The (01-12) surface of AuRhS2 in R-3m (ending in S over AuRh, from the bulk band edges) was studied in HSE06, where its electron affinity equals 4.62 eV.